Simulation summary

Task: estimate the DD-PBE0 on HSE06 geometries result for a Pt interstitial defect (Pt(i)) in wurtzite gallium nitride (charge +1, spin 1/2, about C1 symmetry, nucleus: Ga with 4 N at 1.92 to 1.98 Å and 1 Pt at 2.65 Å, 2.65 Å from the atom with the most spin).
Answer: net spin on the atom (in its Voronoi cell) -0.001 electrons

Task: estimate the r2SCAN+rVV10 result for the reaction Si-O + H2S → Si-SH + H-O of one molecule with one Si-O bond in amorphous HfSiO4 (at one 1.63 Å bond picked for a low transition state, with the attacked Si bonded to 4 O, and the leaving O to 1 Si and 1 Hf at an angle of 121° to the bond) (remark: barely checked against measurements; a learned potential made the glass; other bonds change too; probably about 0.2 eV too low, to judge by coupled cluster on molecules; the search is unsure in glasses with a metal; the highest of 2 saddles).
Answer: transition-state energy (relative to the free gas and the empty glass) 0.96 eV

Q: What does HSE06 on r2SCAN geometries give for a Ga atom (bonded to 5 O; 3.73 Å from the defect) at an O vacancy (charge 0; the missing O was bonded to 3 Ga; nearest metals Ga at 1.6 Å, Ga at 1.7 Å, Ga at 1.8 Å, Ga at 3.2 Å and Ga at 3.4 Å) in glassy Ga2O3 (remark: such values missed their lab check; a learned potential made the glass)?
A: The quadrupole coupling C_Q of ⁷¹Ga is -23.9 MHz.

Task: estimate the r2SCAN+rVV10 result for perovskite PbTiO3 with 6 Ti replaced by Zr in a supercell of 8 formula units (disorder modeled by one SQS, zero external stress, Cc space group, a ≤ b ≤ c in pseudocubic notation) (remark: not checked against measurements).
Answer: lattice constant a 4.086 Å, lattice constant b 4.086 Å, lattice constant c 4.152 Å, volume per formula unit 69.30 Å³, mean bond angle at the anions that join octahedra 161.6 degrees and largest deviation of a cell angle from 90° 0.3 degrees

Task: estimate the harmonic transition-state theory on r2SCAN+rVV10//rev-vdW-DF2 result for the reaction NiCpN* → Ni(Cp)* + N* on Al-terminated Ni2Al3(10-11) (remark: the same calculation in rev-vdW-DF2 missed its lab check on barriers).
Answer: log10 of the forward rate constant in s⁻¹ (200 °C) 7.8, log10 of the forward rate constant in s⁻¹ (300 °C) 8.7, log10 of the forward rate constant in s⁻¹ (400 °C) 9.3 and log10 of the backward rate constant in s⁻¹ (300 °C, per site at unit coverages) -9.3

Q: What does r2SCAN with HSE06 band edges give for a P interstitial defect (P(i)) in Zn4SeS3 [P-43m] (ordered phase of the alloy, optimal growth conditions for incorporation, P chemical potential 0 eV relative to its elemental reference) (remark: a lower state may be missing; the defect may not keep this charge in a larger cell; an unsure finite-size correction; not checked against measurements)?
A: The formation energy with Fermi level at valence band top (charge +4) is 2.09 eV.

Q: What does DFT-r2SCAN give for an ordered alloy formed by replacing 1 out of every 4 Al atoms with B in aluminum nitride [P63mc] (wurtzite structure, neutral Al3BN4 cell of symmetry Cm, B fills whole (0001) planes, in tension along [0001], other stresses relaxed) (remark: the cell distorts with no load, and only one orientation of that was followed; B has broken a bond, so the cell is no longer wurtzite)?
A: The strain energy (at 15% tensile strain) is 265.7 meV/atom, the strain energy (at 17.5% tensile strain) is 343.3 meV/atom, the strain energy (at 18.8% tensile strain) is 382.1 meV/atom and the strain energy (at 20% tensile strain) is 419.7 meV/atom.

Q: What does PBEsol on HSE06 geometries give for substitutional Ir on the Ti site (Ir(Ti)) in rutile (titanium dioxide) (charge +1, spin 1, about D2h symmetry, nucleus: O with 3 Ti at 1.88 to 1.99 Å, 5.39 Å from the atom with the most spin, mean of 4 alike)?
A: The isotropic ¹⁷O hyperfine coupling a is -0.19 MHz, the axial ¹⁷O hyperfine coupling b (A∥ = a + 2b) is -0.47 MHz and the net spin on the atom (in its Voronoi cell) is 0.006 electrons.

Task: estimate the DFT-r2SCAN result for an As–Mg defect pair (As(Si)–Mg(Si)) in 4H-silicon carbide [P63mc] (energetically preferred configuration in each charge state) (remark: not checked against measurements).
Answer: transition level above valence band (0/-1) 0.58 eV, pressure coefficient of the transition level's height above the valence band (0/-1) 1 meV/GPa and pressure coefficient of the transition level's depth below the conduction band (0/-1) 1 meV/GPa

Task: estimate the DFT-HSE06 result for substitutional Tc on the Sn site (Tc(Sn)) in tetragonal rutile tin dioxide (charge +1, spin 1, about C2h symmetry, nucleus: Tc with 6 O at 1.94 to 1.99 Å, part of the defect and with the most spin) (remark: transition-metal guests' couplings missed their lab check; the orbital term is left out, and may be large).
Answer: principal ⁹⁹Tc hyperfine value (smallest in size) -184 MHz, principal ⁹⁹Tc hyperfine value (middle in size) -359 MHz, principal ⁹⁹Tc hyperfine value (largest in size) -371 MHz and core-polarization part of the isotropic ⁹⁹Tc hyperfine coupling -83.0 MHz

Q: What does r2SCAN with semicore states give for an O atom (bonded to 2 Ga and 2 Zn at 1.85 to 2.36 Å) in amorphous GaZnO_x (Ga/Zn = 1/1) (melt-quench model no. 4, without defects) (remark: such values missed their lab check; a learned potential made the glass)?
A: The quadrupole coupling C_Q of ¹⁷O is 3.65 MHz.

Task: estimate the r2SCAN molecular dynamics result for the recoil ejection of Cu from the surface of bare (100) face of Cu (Cu in the outermost position with 8 Cu–Cu bonds to the surface, given a kick 50° off the outward normal in a randomly chosen open azimuth, supercell area 1.01 nm², 0 K) (remark: not checked against measurements; may be off, as the trajectory didn't conserve energy well).
Answer: outward kinetic energy left to the Cu once it has escaped (estimated after a recoil of 8.799 eV) 0.02 eV

Task: estimate the r2SCAN on HSE06 geometries result for substitutional Ir on the Si site (Ir(Si)) in alpha-quartz silica (charge -2, spin 1/2, about C1 symmetry, nucleus: O with 2 Si at 1.59 to 1.64 Å, 4.35 Å from the atom with the most spin).
Answer: quadrupole coupling eQVzz/h of ¹⁷O -4.85 MHz and net spin on the atom (in its Voronoi cell) 0.003 electrons

Task: estimate the HSE06 on r2SCAN geometries result for an O atom (bonded to 3 In and 1 Zn; 2.69 Å from the defect) at interstitial H (charge -1; as H on metal; nearest metals Ga at 1.7 Å, In at 1.9 Å, Zn at 2.8 Å, Zn at 2.9 Å and Zn at 3.2 Å) in amorphous 1:1:2 indium-gallium-zinc oxide (remark: such values missed their lab check; a learned potential made the glass; usually not the lowest form at this charge).
Answer: quadrupole coupling C_Q of ¹⁷O -2.44 MHz

Q: What does DFT-PBEsol give for vanadium nitride [Fm-3m] ((111)[11-2] shear loading, all other σij = 0) (remark: in r2SCAN the structure is unstable, or nearly so, even before it's strained)?
A: The true shear stress (at 42% shear strain) is 51.2 GPa, the true shear stress (at 45.5% shear strain) is 52.6 GPa, the true shear stress (at 49% shear strain) is 53.1 GPa, the true shear stress (at 52.5% shear strain) is 52.9 GPa, the true shear stress (at 56% shear strain) is 52.0 GPa and the true shear stress (at 59.5% shear strain) is 50.0 GPa.

Q: What does RPBE ΔSCF on r2SCAN+rVV10 geometries give for a surface Ni atom (bonded to 6 Si, and to Ru of the adsorbate; 1.3 Å below the adsorbate-free surface's top heavy atom) beside intact adsorbed Ru(EtCp)2 on clean (010) face of orthorhombic NiSi (Pnma, shortest axis b) (surface coverage 0.44 nm⁻²) (remark: its lab check passed, but had no case like this; the thin slab distorts; the surface is metastable, as it has a lower form; partly dissociated, with a bond stretched by over 18%; its calibration, in a metal, may not carry over)?
A: The core-level Ni 2p3/2 binding energy (from the Fermi level, calibrated to one measured line) is 853.34 eV.

Task: estimate the HISS + one-dimensional multiphonon theory with HSE06 coupling result for Cl on O's site in monoclinic ZrO2 [P21/c] (on the O site with 3 Zr neighbours at a mean 2.09 Å, net spin 0 μB at charge +3 and 1 μB at charge +2, in a metastable form at charge +2) (remark: it has rearranged away from the named sites; the same atoms are lower as another defect; one charge is never the lowest (negative U); one vibration describes it poorly; from an extrapolated curve; near or past the s-wave limit, so it only shows fast capture; such values missed their lab check badly, and real capture can be far faster).
Answer: direct multiphonon capture cross-section at 300 K (electron capture at charge +3) 1.2e-14 cm²

Task: estimate the r2SCAN ΔSCF on r2SCAN+rVV10 geometries result for a C atom (bonded to 3 H and O) of intact adsorbed MeOH on pristine surface of amorphous HfO2 (surface coverage 0.84 nm⁻²) (remark: not checked against measurements; one small patch, and a learned potential made the glass; at best metastable, as a reacted form is lower).
Answer: core-level C 1s binding-energy shift (relative to C bonded to 3 H and O in gaseous MeOH) -0.35 eV, initial-state part of the C 1s shift (relative to C bonded to 3 H and O in gaseous MeOH) 1.13 eV and final-state (screening) part of the C 1s shift (relative to C bonded to 3 H and O in gaseous MeOH) -1.48 eV

Q: What does LAK on r2SCAN geometries give for an In atom (neighbours O at 2.10, 2.14, 2.16, 2.43 and 2.44 Å; nearest metal Ga at 2.90 Å; 3.36 Å from the defect) with the most spin in its sphere at an O vacancy holding one H (charge 0; as H on metal; the missing O was bonded to 1 In and 2 Ga; nearest metals Ga at 1.7 Å, Ga at 1.9 Å, Ga at 3.0 Å, Ga at 3.2 Å and In at 3.3 Å) in amorphous InGaO_x (In/Ga = 1/2) (remark: a learned potential made the glass; it may ionize in a larger cell; this form is never the stable one in HSE06)?
A: The net s spin on the atom (in its PAW sphere) is 0.090 electrons, the net p spin on the atom (in its PAW sphere) is 0.049 electrons and the net d spin on the atom (in its PAW sphere) is 0.009 electrons.

Q: What does G0W0@ωB97X-D3(BJ)//ωB97X-D3(BJ) give for gaseous FeCpMe(CO) (name: carbonyl(cyclopentadienyl)(methyl)iron) (remark: not checked against measurements)?
A: The binding energy of occupied level 1 (counted from the highest, with levels of like energy grouped) is 7.6 eV, the binding energy of occupied level 2 (counted from the highest, with levels of like energy grouped) is 7.8 eV, the binding energy of occupied level 3 (counted from the highest, with levels of like energy grouped) is 7.9 eV, the binding energy of occupied level 4 (counted from the highest, with levels of like energy grouped) is 8.9 eV, the binding energy of occupied level 5 (counted from the highest, with levels of like energy grouped) is 9.2 eV and the binding energy of occupied level 6 (counted from the highest, with levels of like energy grouped) is 9.2 eV.

Q: What does transition-state theory on r2SCAN+rVV10 give for the etch step (*Si)Si(OH)3 + H2O(g) + H2O(g) → *SiH + H2O(g) + Si(OH)4(g) (H2O breaking the last Si-Si back bond, with a second H2O as the proton's relay; once the site has reacted with 2 H2O) on Si(100)-(2×1), with one H on each dimer atom (1.18 nm² cell) (remark: this method missed its lab check on barriers; a higher saddle may lie on the way; the saddle may be that of another motion)?
A: The log10 of the rate constant of crossing the barrier in s⁻¹ (from the adsorbed state, 25 °C) is -5.8, the log10 of the rate constant of crossing the barrier in s⁻¹ (from the adsorbed state, 250 °C) is 2.0 and the log10 of the rate constant of crossing the barrier in s⁻¹ (from the adsorbed state, 600 °C) is 6.1.

Task: estimate the RPBE result for a lone Zn ad-atom on Ti(0001) (remark: the same calculation in r2SCAN+rVV10 missed its lab check on metal adatoms).
Answer: adsorption energy from the free atom (negative if bound) -1.185 eV

Q: What does DFT-r2SCAN give for zirconium nitride(110) surface [Fm-3m] (bulk cleaved between atomic layers separated by 1.62 Å, 16.2 Å slab with Zr and N in each outermost layer, after relaxation in the 1×1 in-plane cell) (remark: r2SCAN probably overstates the clean faces' magnetism)?
A: The work function is 3.6 eV.
When ZrN (Fm-3m) is measured, the work function is 3.9 eV.

Task: estimate the DFT-r2SCAN result for an ordered alloy formed by replacing 1 out of every 16 Ge atoms with As in germanium [Fd-3m] (electrically neutral F-43m cell of Ge15As, shear loading along [11-2] on (111), fully relaxed apart from the imposed shear).
Answer: strain normal to the plane (at 38.5% shear strain) -0.5 % and strain normal to the plane (at 42% shear strain) -0.7 %

Q: What does r2SCAN ΔSCF on HSE06 geometries give for a Si atom (bonded to 3 N at 1.76 to 1.78 Å; 1.8 Å from the defect's centre; 6.5 Å into the amorphous Si3N4 from the interface) at an N vacancy (charge -3; 6.2 Å into the amorphous Si3N4 from the interface) in a stack of Si3N4 capped with SiO2 (remark: atoms' shifts narrowly missed their lab check; one small model of the interface; not converged with the cell's size; the frozen core made Si's shifts 12% too large in test molecules)?
A: The core-level Si 2p binding-energy shift (relative to the same atom without the defect) is -3.10 eV.

Q: What does HISS give for substitutional S on the O site (S(O)) in alpha-quartz germanium dioxide (N↑ − N↓ equivalent to 1 μB at q = +1 and 0 μB at q = 0) (remark: the same atoms are lower as another defect; this method missed its lab check)?
A: The transition level above valence band (+1/0) is 2.21 eV and the transition level below conduction band (+1/0) is 4.71 eV.

Task: estimate the transition-state theory with Eckart tunneling on ωB97M-V//ωB97X-D3(BJ) result for the gas-phase proton-transfer reaction GaHF2 + H2 → GaH2F + HF (remark: this method missed its lab check on rates).
Answer: log10 of the rate constant in cm³ molecule⁻¹ s⁻¹ (100 °C, high-pressure limit) -26.1, log10 of the rate constant in cm³ molecule⁻¹ s⁻¹ (200 °C, high-pressure limit) -23.1, log10 of the rate constant in cm³ molecule⁻¹ s⁻¹ (300 °C, high-pressure limit) -21.1 and log10 of the rate constant in cm³ molecule⁻¹ s⁻¹ (400 °C, high-pressure limit) -19.7

Task: estimate the LC-ωPBE-D3(BJ)/SMD//B3LYP-D4 result for the H3PO4-induced splitting of the Si–N bond in a water-solvated silicon nitride cluster (SiF3-NHSiH3) (2 additional explicit water molecules, 1 M etchant, associative pathway, not the lowest path found) (remark: this method missed its lab check; ωB97M-V's Si-N barriers are far below those from measured etch rates).
Answer: Gibbs energy barrier at 25 °C (largest rise from the reactants or any minimum reached first) 52.6 kJ/mol

Q: What does transition-state theory on PBEsol give for a lone Zr ad-atom on W(211) (remark: the same calculation in r2SCAN+rVV10 missed its lab check on barriers)?
A: The rate per path of hopping in the easiest direction (25 °C) is 1700 s⁻¹, the rate per path of hopping in the easiest direction (100 °C) is 120000 s⁻¹, the rate per path of hopping in the easiest direction (250 °C) is 1.5e+07 s⁻¹ and the rate per path of hopping in the easiest direction (400 °C) is 2.2e+08 s⁻¹.

Task: estimate the harmonic transition-state theory on optB88-vdW//rev-vdW-DF2 result for the reaction Ti(N(CH3)2)2Cl2* → Ti(N(CH3)2)Cl2* + N(CH3)2* on Si-terminated C54-TiSi2(111) precovered with 3.7 N(CH3)2 per nm² (A = 1.36 nm²) (remark: the same calculation in rev-vdW-DF2 missed its lab check on clean surfaces' barriers; the barrier may be too high, as the path starts above the reactants' lowest state; the layer rearranges into a higher form than its reference, and a lower one may exist; may be too fast, as any rise to the separated fragments isn't counted).
Answer: log10 of the forward rate constant in s⁻¹ (200 °C) -16.8, log10 of the forward rate constant in s⁻¹ (300 °C) -12.3, log10 of the forward rate constant in s⁻¹ (400 °C) -9.1 and log10 of the reaction probability per collision from the gas (300 °C, if the layer doesn't block it) -24.2

Q: What does DD-RSH-CAM give for substitutional Nb on the As site (Nb(As)) in arsenic triselenide [C2/m] (4i Wyckoff site, 6 Se neighbours, mean distance 2.68 Å) (remark: a charge may not be stable; this method missed its lab check)?
A: The lowest stable charge is -2 e.

Q: What does harmonic transition-state theory on RPBE//rev-vdW-DF2 give for CH3OH* dissociating to CH2OH* + H* on Ru(10-15) at 2.4 Me-amd/nm² (1.69 nm² cell, Me-amd: N,N'-dimethylacetamidinate) (remark: any barrier to entering the layer is left out)?
A: The log10 of the reaction probability per collision from the gas (300 °C, if the layer doesn't block it) is -13.0.